| Formula | Symmetry | System | Method | Remark | E_surf [J m⁻²] |
|---|---|---|---|---|---|
| Ta₅Co | Cmmm | (010) surface plane, 6.6 Å thick | EAM (force field) | - | 2.12 |
| TiPd₅Cu₂ | I4/mmm | (100) surface plane, 9.8 Å thick | r²SCAN+SOC | doubtful: it includes the strain energy of another functional's geometry | 1.83 |
| AgAl | P4/nmm | (100) surface plane, 7.1 Å thick | PET-OMAD-S (machine-learned potential) | - | 1.17 |
| CsPbTlCl₆ | P312 | (112̄0) surface plane, 14.4 Å thick | HSE06 hybrid DFT | - | 0.08 |